Calculated properties

1. non-crystalline AsTe (atomic ratio As:Te = 42:58): r2SCAN+rVV10 (remark: a learned potential made the glass) density 5.41 g/cm3
2. non-crystalline Ge2Te3Se5: r2SCAN+rVV10 (remark: a learned potential made the glass) average Born dynamical charge of germanium 2.45 e, average Born dynamical charge of selenium -1.20 e, average Born dynamical charge of tellurium 0.34 e